DFT results

* alpha-quartz SiO2 (space group P3221), Ge on Si's site next to interstitial K, charge +1: r2SCAN (remark: such values missed their lab check) initial-state O 1s binding-energy shift from the perfect crystal (one atom 3.2 Å from the defect's centre, the higher in value of 2 sorts there) 1.21 eV, initial-state O 1s binding-energy shift from the perfect crystal (one atom 3.4 Å from the defect's centre) 0.99 eV, initial-state Si 2p binding-energy shift from the perfect crystal (one atom 3.7 Å from the defect's centre) 1.11 eV, initial-state O 1s binding-energy shift from the perfect crystal (one atom 3.7 Å from the defect's centre) 1.18 eV, initial-state Si 2p binding-energy shift from the perfect crystal (one atom 3.8 Å from the defect's centre) 0.90 eV, initial-state O 1s binding-energy shift from the perfect crystal (one atom 4.2 Å from the defect's centre) 1.01 eV
* low-density amorphous InGaZnO4 (4.75 g/cm³), Zn atom (bonded to 3 O at 1.82 to 2.02 Å), quenched structure 8, no defects: LAK on r2SCAN geometries (remark: such values missed their lab check; a learned potential made the glass) quadrupole coupling C_Q of ⁶⁷Zn 54.5 MHz
* gas-phase reaction TaEt5 + HF → TaEt4F + C2H6: ωB97M-V//PBE0-D3(BJ) reaction enthalpy at 298 K -217.2 kJ/mol, Gibbs energy of reaction at 298 K and 1 bar -228 kJ/mol, Gibbs energy of reaction at 500 K and 1 bar -233 kJ/mol, Gibbs energy of reaction at 700 K and 1 bar -236 kJ/mol
* clean p(2×2)-reconstructed Ge(100) surface with asymmetric dimers, SiH3Cl adsorbed, simulation cell cross-section 1.28 nm²: transition-state theory on optB88-vdW//r2SCAN+rVV10 (remark: not checked against measurements) Arrhenius activation energy of molecular desorption (250 °C) 0.37 eV, log10 of the rate constant of molecular desorption in s⁻¹ (150 °C) 10.7, log10 of the rate constant of molecular desorption in s⁻¹ (250 °C) 11.6, log10 of the rate constant of molecular desorption in s⁻¹ (350 °C) 12.1, log10 of the rate constant of molecular desorption in s⁻¹ (450 °C) 12.5
* AlH(CH3)2(a) → AlH(CH3)(a) + CH3(a), NiAl(110), Al/Ni termination: RPBE//rev-vdW-DF2 activation barrier from the adsorbed reactant 0.53 eV, energy of the transition state relative to the gas-phase reactant -0.54 eV
* the reaction NiHCl* → NiCl* + H* on Ni(111): harmonic transition-state theory on r2SCAN+rVV10//rev-vdW-DF2 (remark: the same calculation in rev-vdW-DF2 missed its lab check on barriers) log10 of the forward rate constant in s⁻¹ (200 °C) 10.4, log10 of the forward rate constant in s⁻¹ (300 °C) 10.9, log10 of the forward rate constant in s⁻¹ (400 °C) 11.3, log10 of the backward rate constant in s⁻¹ (300 °C, per site at unit coverages) 12.6
* AlN(0001), with NH2 on three in four of the top Al atoms and NH3 on the rest, reaction N-H* + MoCl5 → N-MoCl4* + HCl, 1.00 nm² cell: optB88-vdW//r2SCAN+rVV10 (remark: not checked against measurements; other bonds change too; the polar slab has an unscreened field) reaction energy (from the separated reactants to the adsorbed products) -2.16 eV, reaction energy (from the separated reactants to the separated products) -1.69 eV, desorption energy of the gaseous product 0.47 eV
* reaction Ru(C6H6)(chd)* + O* → Ru(cyclo[CH2CHCHCHCHCH])(C6H6)* + OH* on Ru(0001) precovered with 7.5 O per nm², 1.59 nm² cell, chd: 1,3-cyclohexadiene: RPBE//rev-vdW-DF2 (remark: the clean surface's cell may differ in width) energy of the transition state less that on the clean surface, both relative to the gas 0.27 eV
* Si28B24N54C8H10 model of amorphous SiBCN with 8 at.% hydrogen, reaction B-C + NH3 → B-NH2 + H-C of one molecule with one B-C bond, at one 1.55 Å bond picked as typical, with the attacked B bonded to 2 N and 1 C, and the leaving C to 2 B and 2 Si at angles of 99°, 111° and 118° to the bond, in the product: r2SCAN+rVV10 (remark: the glass is a bond-switching model) Bader charge of the attacked B 2.27 e, Bader charge of the leaving C -2.10 e, Bader charge of the molecule's N -1.64 e, Bader charge of the transferred H 0.00 e
* first intermediate in the aqueous cleavage of the Si-O bond of Si(OSiH3)(OH)2-OSiH3 (a cluster model of SiO2) by HF2⁻ with NH4⁺, 3 further explicit waters, etchant at 1 mol/L, its parts already together, associative path; at this point: adduct: ωB97M-V/SMD//B3LYP-D4 Si-O Wiberg bond order (bond to the leaving group) 0.67, intrinsic atomic orbital charge on the central Si 1.89 e, intrinsic atomic orbital charge on the leaving O -1.02 e, Si-F Wiberg bond order (new bond) 0.43
* diamond cubic Si (space group Fd-3m), In on Si's site next to interstitial Fe, charge 0, spin 3/2, about C2v symmetry, nucleus: Fe with 9 Si at 2.42 to 2.81 Å and 1 In at 2.74 Å, part of the defect and with the most spin: DD-PBE0 on HSE06 geometries net spin on the atom (in its Voronoi cell) 2.482 electrons
* reaction 31 Ni(Me-amd)2(g) + 12 SiH4(g) → Ni31Si12(s) + 62 CH3NC(CH3)NCH2(g) + 55 H2(g), Me-amd: N,N'-dimethylacetamidinate: optB88-vdW//rev-vdW-DF2 (remark: this method missed its lab check, putting depositions too far uphill) electronic reaction energy 36.80 eV, reaction free energy with each gas at 1 bar (200 °C) -22.98 eV, reaction free energy with each gas at 1 bar (300 °C) -33.26 eV, reaction free energy with each gas at 1 bar (400 °C) -43.64 eV
* 4H-silicon carbide (space group P63mc, No. 186), Zr(C) center, 4H polytype, C k site, charge state +2, Zr relaxed off-site, free-carrier scattering neglected, defect concentration 1×10²⁰ cm⁻³, T = 300 K, RTA: HSE06 (partly with r2SCAN force constants) + T-matrix and Boltzmann transport (remark: the same calculation in r2SCAN missed its lab check on dopants that give free carriers; the defect's scattering is probably a little low; from a small supercell, whose images affect the defect strongly) phonon frequency (below which 50% of the heat is carried) 2.1 THz, phonon mean free path (below which 50% of the heat is carried) 2400 nm
* In2O3 (bulk) (space group Ia-3), etch reaction 1/2 In2O3(s) + 3 HCl(g) + 2 THF(g) → InCl3(THF)2(g) + 1.5 H2O(g): rev-vdW-DF2//r2SCAN+rVV10 (remark: only r2SCAN+rVV10 has a lab check's verdict) overall reaction energy per atom removed -2.03 eV
* polar orthorhombic (Pca21) Hf0.5Zr0.5O2 with Ge on 3.12% of the cation sites, unstressed, one Zr16Hf15GeO64 SQS, uniform polarization inversion, polar → tetragonal → reversed polar: HSE06 on r2SCAN+rVV10 geometries theoretical band gap (at the transition state) 5.93 eV
* amorphous HfO2 film surface with an areal OH density of 6.7/nm², reaction O-H* + HfCp(NMe2)3 → O-Hf(NMe2)3* + CpH (HfCp(NMe2)3 = (cyclopentadienyl)tris(dimethylamido)hafnium), cell footprint 1.19 nm², gas pressure set to 10 Pa: transition-state theory on r2SCAN+rVV10 (remark: this method missed its lab check on sticking probabilities; a higher saddle may lie on the way; crowded by its periodic images; includes a rearrangement of the surface; one patch of a glass that a learned potential made; other bonds change too; with estimated vibrations) log10 of the net rate per site in s⁻¹, ignoring competing reactions (150 °C) -0.7, log10 of the net rate per site in s⁻¹, ignoring competing reactions (250 °C) -1.6, log10 of the net rate per site in s⁻¹, ignoring competing reactions (350 °C) -2.5, log10 of the net rate per site in s⁻¹, ignoring competing reactions (450 °C) -3.1